Calculated properties

| Compound | Case | Method | Remark | Specific resistance added to the clean boundary's [fΩ m²] | Specific resistance [fΩ m²] | Mean electron reflection probability (incident from the (10 -6 -4 1) grain) [%] | Mean electron reflection probability (incident from the (8 -6 -2 -9) grain) [%] | Landauer conductance per area [×10¹⁵ S/m²] |
|---|---|---|---|---|---|---|---|---|
| S interstitial at the asymmetric 70° (10 $\bar{6}$ $\bar{4}$ 1)/(8 $\bar{6}$ $\bar{2}$ $\bar{9}$) grain boundary in hcp Ru | site ranked 11 of 76 from the most stable by a learned potential, 0.99 solute atoms per nm² | LAK + Landauer transport | the same calculation in r2SCAN missed its lab check on pure metals' clean boundaries | 0.066 | 0.831 | 54.0 | 59.5 | 0.6830 |